{"compound": "gas-phase oxidative addition Mo(CH2CHCH2)Cp(CO) + CH3CH2I → Mo(CH2CHCH2)(C2H5)CpI(CO)", "method": "r²SCAN-D4//ωB97X-D3(BJ)", "remark": "the same calculation in ωB97M-V missed its lab check on transition metals' reaction enthalpies", "molar reaction enthalpy ΔrH at T = 298 K [kJ mol⁻¹]": -101.7}
{"compound": "gas-phase proton-transfer reaction SiH(CH3)3 + HCOOH → SiH(CH3)2(OCHO) + CH4", "method": "PW6B95-D3(BJ)//ωB97X-D3(BJ)", "molar reaction enthalpy ΔrH at T = 298 K [kJ mol⁻¹]": -104.6}
{"compound": "gas-phase reaction W(NtBu)2(NMe2)2 + H2 → W(NtBu)2H(NMe2) + HNMe2", "method": "r²SCAN-D4//PBE0-D3(BJ)", "remark": "not checked against measurements", "ΔH(298 K) of reaction [kJ mol⁻¹]": 62.0}
{"compound": "gas-phase reaction cyclo[CH2CH2CH2CH2CHCH] → cyclo[CH2CH2CH2CHCHCH] + H", "method": "r²SCAN-D4//PBE0-D3(BJ)", "remark": "not checked against measurements", "enthalpy change for the reaction at 298 K [kJ mol⁻¹]": 320.7}
{"compound": "gas-phase reaction Sb(NMe2)3 + H2O → Sb(NMe2)2(OH) + HNMe2", "method": "ωB97M(2)//PBE0-D3(BJ)", "remark": "not checked against measurements", "ΔH(298 K) of reaction [kJ mol⁻¹]": -26.2}
{"compound": "gas-phase reaction Ni(Me-amd)2 → NiH(Me-amd) + CH3NC(CH3)NCH2", "system": "Me-amd: N,N'-dimethylacetamidinate", "method": "ωB97M(2)//PBE0-D3(BJ)", "remark": "not checked against measurements; far from the other functionals; a ground state's spin is unsure", "enthalpy change for the reaction at 298 K [kJ mol⁻¹]": 326.9}
{"compound": "gas-phase reaction B(NEtMe)3 → BH(NEtMe)2 + MeN=CHMe", "method": "PBE0-D3(BJ)", "remark": "not checked against measurements", "ΔH(298 K) of reaction [kJ mol⁻¹]": 144.6, "reaction entropy at a temperature of 298 K and a pressure of 1 bar [J/(mol K)]": 196}
{"compound": "formation of Zn(SiF2CH3)(CH3) from Zn(CH3)2 and SiF2 via gas-phase insertion", "method": "ωB97M-V//ωB97X-D3(BJ)", "molar reaction enthalpy ΔrH at T = 298 K [kJ mol⁻¹]": -155.8, "ΔGr at 1 bar and 100 °C [kJ mol⁻¹]": -100.5, "ΔGr at 1 bar and 200 °C [kJ mol⁻¹]": -85.3, "ΔGr at 1 bar and 300 °C [kJ mol⁻¹]": -70.3, "ΔGr at 1 bar and 400 °C [kJ mol⁻¹]": -55.4}
{"compound": "gas-phase reaction Hf(OMe)3(OEt) → HfH(OMe)3 + MeCHO", "method": "ωB97M-V//PBE0-D3(BJ)", "remark": "not checked against measurements", "ΔH(298 K) of reaction [kJ mol⁻¹]": 218.9, "ΔG_rxn at 298 K and 1 bar [kJ mol⁻¹]": 172, "ΔG_rxn at 500 K and 1 bar [kJ mol⁻¹]": 136, "ΔG_rxn at 700 K and 1 bar [kJ mol⁻¹]": 100}
{"compound": "gas-phase reaction CH3NCHC(CH2)OH → CH2CCHNCH2 + H2O", "method": "optB88-vdW//PBE0-D3(BJ)", "remark": "not checked against measurements", "enthalpy change for the reaction at 298 K [kJ mol⁻¹]": 146.6}
{"compound": "gas-phase reaction Al(N(CH3)2)(C2H5)2 → AlH(C2H5)2 + CH3NCH2", "method": "rev-vdW-DF2//PBE0-D3(BJ)", "remark": "not checked against measurements", "enthalpy change for the reaction at 298 K [kJ mol⁻¹]": 175.6}
{"compound": "gas-phase reaction B(NEtMe)3 + HF → BF(NEtMe)2 + HNEtMe", "method": "CCSD(T)//PBE0-D3(BJ)", "remark": "not checked against measurements", "ΔH(298 K) of reaction [kJ mol⁻¹]": -60.5}
{"compound": "gas-phase reaction ZrBr4 → ZrBr3 + Br", "method": "RPBE//PBE0-D3(BJ)", "remark": "not checked against measurements", "enthalpy change for the reaction at 298 K [kJ mol⁻¹]": 383.7}
{"compound": "gas-phase reaction SiCl2I2 → SiCl2I + I", "method": "r²SCAN-D4//PBE0-D3(BJ)", "enthalpy change for the reaction at 298 K [kJ mol⁻¹]": 272.2}
{"compound": "gas-phase reaction CuF → Cu + F", "method": "ωB97M(2)//PBE0-D3(BJ)", "enthalpy change for the reaction at 298 K [kJ mol⁻¹]": 409.7}
{"compound": "gas-phase reaction RuCp2 → RuCp + Cp", "method": "ωB97M-V//PBE0-D3(BJ)", "remark": "not checked against measurements; unsure, as CCSD(T) disagrees", "enthalpy change for the reaction at 298 K [kJ mol⁻¹]": 577.7}
{"compound": "the gas-phase insertion ScCl3 + SiF2 → Sc(SiClF2)Cl2", "method": "PBE0-D3(BJ)//ωB97X-D3(BJ)", "remark": "the same calculation in ωB97M-V missed its lab check on transition metals' reaction enthalpies; the bond is only partly broken in the product", "molar reaction enthalpy ΔrH at T = 298 K [kJ mol⁻¹]": -85.4}
{"compound": "gas-phase reaction N(CH3)3 → N(CH3)2 + CH3", "method": "PBE0-D3(BJ)", "enthalpy change for the reaction at 298 K [kJ mol⁻¹]": 315.8, "entropy change on reaction at a temperature of 298 K and a pressure of 1 bar [J/(mol K)]": 186}
{"compound": "the gas-phase reaction SiF2 → SiF + F", "method": "CCSD(T)//PBE0-D3(BJ)", "enthalpy change for the reaction at 298 K [kJ mol⁻¹]": 640.8}
{"compound": "the gas-phase abstraction ZnCl2 + H → ZnCl + HCl", "method": "r²SCAN-D4//ωB97X-D3(BJ)", "molar reaction enthalpy ΔrH at T = 298 K [kJ mol⁻¹]": -4.6}
{"compound": "gas-phase reaction CH2CCH2 → CH2CCH + H", "method": "ωB97M(2)//PBE0-D3(BJ)", "enthalpy change for the reaction at 298 K [kJ mol⁻¹]": 380.3}
{"compound": "gas-phase reaction Pt(CH3)2(cod) → Pt(CH3)(cod) + CH3", "system": "cod: 1,5-cyclooctadiene", "method": "r²SCAN+rVV10//PBE0-D3(BJ)", "remark": "not checked against measurements", "enthalpy change for the reaction at 298 K [kJ mol⁻¹]": 281.7}
{"compound": "gas-phase reaction IrHBr2 → IrBr + HBr", "method": "r²SCAN-D4//PBE0-D3(BJ)", "remark": "not checked against measurements; spin-orbit coupling is treated only roughly", "ΔH(298 K) of reaction [kJ mol⁻¹]": 284.6}
{"compound": "gas-phase reaction AlHI2 → AlI2 + H", "method": "PBE0-D3(BJ)", "remark": "not checked against measurements", "enthalpy change for the reaction at 298 K [kJ mol⁻¹]": 313.5, "entropy change on reaction at a temperature of 298 K and a pressure of 1 bar [J/(mol K)]": 115}
{"compound": "gas-phase reaction Si(CH3)3(OC(CH3)(CHC(CH3)(O))) → Si(CH3)3(OH) + CH3C(O)CHCCH2", "method": "r²SCAN-D4//PBE0-D3(BJ)", "remark": "not checked against measurements", "enthalpy change for the reaction at 298 K [kJ mol⁻¹]": 129.5}
{"compound": "gas-phase reaction C2H4 → C2H2 + H2", "method": "rev-vdW-DF2//PBE0-D3(BJ)", "remark": "not checked against measurements", "enthalpy change for the reaction at 298 K [kJ mol⁻¹]": 178.9}
{"compound": "gas-phase reaction RhCl(CO)2 + H2 → RhH(CO)2 + HCl", "method": "CCSD(T)//PBE0-D3(BJ)", "remark": "not checked against measurements", "ΔH(298 K) of reaction [kJ mol⁻¹]": 75.5}
{"compound": "gas-phase protolysis Ru(C2H5)Cp(CO)2 + CH3OH → Ru(CH3O)Cp(CO)2 + C2H6", "method": "PW6B95-D3(BJ)//ωB97X-D3(BJ)", "remark": "the same calculation in ωB97M-V missed its lab check on transition metals' reaction enthalpies", "molar reaction enthalpy ΔrH at T = 298 K [kJ mol⁻¹]": 6.2}
{"compound": "gas-phase reaction Al(N(CH3)2)2F → Al(N(CH3)2)F + N(CH3)2", "method": "ωB97M(2)//PBE0-D3(BJ)", "remark": "not checked against measurements", "enthalpy change for the reaction at 298 K [kJ mol⁻¹]": 383.4}
{"compound": "gas-phase reaction WO2I2 + SiH4 → WO2HI + SiH3I", "method": "ωB97M-V//PBE0-D3(BJ)", "remark": "not checked against measurements", "ΔH(298 K) of reaction [kJ mol⁻¹]": 48.1, "ΔG_rxn at 298 K and 1 bar [kJ mol⁻¹]": 40, "ΔG_rxn at 500 K and 1 bar [kJ mol⁻¹]": 34, "ΔG_rxn at 700 K and 1 bar [kJ mol⁻¹]": 27}
{"compound": "gas-phase reaction Rh(C2H4)2Cp → Rh(C2H4)2 + Cp", "method": "ωB97M-V//PBE0-D3(BJ)", "remark": "not checked against measurements; unsure, as CCSD(T) disagrees", "enthalpy change for the reaction at 298 K [kJ mol⁻¹]": 328.4}
{"compound": "gas-phase reaction AsH2(tBu) → AsH3 + Me2C=CH2", "method": "ωB97M-V//PBE0-D3(BJ)", "remark": "not checked against measurements", "ΔH(298 K) of reaction [kJ mol⁻¹]": 80.5, "ΔG_rxn at 298 K and 1 bar [kJ mol⁻¹]": 33, "ΔG_rxn at 500 K and 1 bar [kJ mol⁻¹]": 2, "ΔG_rxn at 700 K and 1 bar [kJ mol⁻¹]": -29}